{"formula": "m-HfO₂", "case": "Cu–Ba defect pair (Cuᵢ–Ba_Hf), net charge -3 e", "xc": "r²SCAN", "Hf Bader charge (one atom, 2.9 Å from the defect center) [e]": 2.56, "O Bader charge (one atom, 3.2 Å from the defect center) [e]": -1.27, "O Bader charge (one atom, 3.4 Å from the defect center) [e]": -1.34, "O Bader charge (one atom, 3.5 Å from the defect center) [e]": -1.34, "average Bader charge of 2 O atoms 3.8 Å from the defect center [e]": -1.33, "Hf Bader charge (one atom, 3.9 Å from the defect center) [e]": 2.49}